When an In atom (bonded to 5 O; 3.04 Å from the defect) at interstitial H (charge -1; as a hydroxyl; nearest metals Ga at 2.5 Å, Zn at 2.7 Å, In at 3.0 Å, In at 3.2 Å and Zn at 3.6 Å) in InGaZnO4 with an amorphous structure is calculated with r2SCAN (remark: not checked against measurements; a learned potential made the glass; metals trap two of the electrons, and in HSE06 such forms are almost never as stable as charge +1; includes a lasting rearrangement of the glass; without the cell's charged background, about 0.2 eV higher per unit of positive charge; with the core hole its sign may differ), the initial-state indium 1s core-electron binding energy minus its mean value in the film without defects is 0.17 eV and the initial-state contribution to the In 1s binding energy shift, referenced to the same atom with no defect present is 0.04 eV.